First-principles data

compound & symmetry & system & theory & remark & result \\
\hline
BaLi2I4 & C2/m, #12 & - & GW (G0W0@r2SCAN) & - & calculated minimum direct band gap 6.434 eV \\
NiRb2Br5 & I4mm, #107 & cell parameters taken from Cs2NiBr5 & r2SCAN & - & softest optical mode frequency at q = 0 (negative if unstable) 24.04 cm-1 \\
CsRbK2Cd4As4 & C2/m & +2.4% uniaxial strain along [001], other dimensions held & MACE-MPA-0 (machine-learned potential) & - & strain energy 3.961 meV per atom; axial stress under uniaxial loading (tensile positive) 1.559 GPa \\
Ag3NbS2TeSe & Cm & -2% biaxial strain in the (001) plane & HISS & - & calculated energy band gap 2.27 eV \\
IrSi2 & P-62m, #189 & - & HSE06 & - & density of states within about 0.2 eV of the Fermi energy 0.460 states/eV per atom \\
Al5Rh3Pt2 & P4/mmm, #123 & - & MACE-MPA-0 (machine-learned potential) & doubtful: the cell is unstable against strain in DFT & shear modulus (VRH average) 43.02 GPa; Hill-averaged Young's modulus 120.0 GPa; elastic tensor component C11 200.2 GPa; elastic tensor component C12 180.7 GPa; elastic tensor component C13 179.0 GPa; elastic tensor component C33 228.5 GPa \\
Al2GaAs3 & Imm2, #44 & pressurized to 4 GPa & HSE06 & - & calculated energy band gap 2.02 eV \\
ZrMgNa2Te4 & P2/m, #10 & - & MS0 & - & cell volume per atom 29.0 A^3/atom \\